DFT results

crystal, space group, case, theory, result
Cd2SnMg2Se5, I4mm, -, MACE-MPA-0 (machine-learned potential), volume 23.5 Å³ per atom
TaW4MoN6, P-6m2, -, DFT (r2SCAN), enthalpy of formation -0.40 eV/atom
Fe3CrTa4, #139, I4/mmm order with 42% unlike pairs, DFT-PBEsol, enthalpy of formation -0.16 eV/atom
Pd5Co, #187, +0.8% biaxial strain in the (0001) plane, r2SCAN+rVV10, DOS near EF (about ±0.2 eV) 1.128 states/eV per atom; spin polarisation in the vicinity of the Fermi level -67.49 %; largest local spin magnetic moment μ_spin 2.242 μB; strain energy 1.918 meV/atom; mean in-plane stress (negative in compression) 2.682 GPa